CCSD(T)//ωB97X-D3(BJ) run on removal of one fluorine atom from an isolated IrF3 molecule to leave IrF2 (remark: not checked against measurements) finished: bond dissociation energy at 0 K = 3.07 eV
RPBE//rev-vdW-DF2 run on surface reaction Si3H8(a) → SiH3SiH2(a) + SiH3(a) on Si-terminated MnP-structured RhSi(011) (axes b < a < c) (remark: it probably has a faster way to split; only an estimate, as no saddle converged) finished: energy of the transition state relative to the gas-phase reactant = 0.95 eV